## Co1 La2 Ni1 O6 (R-3, no. 148), (11-20) face, film 5.4 angstroms in thickness
r2SCAN meta-GGA results
net moment: 0.41 μB per atom

## Ag1 Cu2 Pt1 (P4/mmm, no. 123), (110) face, film 3.9 angstroms in thickness
r2SCAN meta-GGA results
remark: doubtful
density of states within about 0.2 eV of the Fermi level: 0.404 states/eV per atom

## Cl1 I1 Rb1 (P-1, no. 2), (100) face, film 18.3 angstroms in thickness
HSE06 hybrid DFT results
surface energy: 0.15 J/m²

## Ga1 Yb1 (Pm-3m, no. 221)
GGA-PBEsol results
remark: 4f levels left out
computed band gap: 0.00 eV

## Ca4 Mg1 (P-421c, no. 114), (001) face, film 7.7 angstroms in thickness
HISS results
density of states within about 0.2 eV of the Fermi level: 0.763 states/eV per atom

## Au2 Ge2 Sr1 (P4/nmm, no. 129), (110) face, film 6.7 angstroms in thickness
HSE12s results
computed band gap: 0.00 eV

## Al1 Ni3 Ta2 (P63/mmc, no. 194)
GGA-PBEsol results
lowest optical phonon at the zone centre (negative if imaginary): -45.89 cm⁻¹

## Nb1 Sn1 Ti2 (Ama2, no. 40), (110) face, film 10.7 angstroms in thickness
HSE06 hybrid DFT results
work function: 3.83 eV

## Mg3Cd3Se2Te4 (P3m1), In substituting for Cd (site 1 of 3), 1 in 9
r2SCANh results
computed widest gap near the Fermi level: 1.159 eV
computed gap between filled and empty levels: 0.000 eV

## Mg3 S5 Se2 Zn4 (R3m, no. 160), neutral magnesium self-interstitial, 42-atom cell, μ_i = μ_i(pure element)
HSE06 hybrid DFT results
remark: doubtful: it includes the strain energy of another functional's geometry
defect formation energy: 2.03 eV

## Pt2Ni3 (I4/mmm), (110) surface, 5.7 Å film
GGA-PBEsol results
computed band gap: 0.00 eV

## Cu2 Ni1 Ti1, (001)-oriented film, ~10 Å thick ({001} of the parent tetragonal lattice)
HSE06 hybrid DFT results
computed band gap: 0.00 eV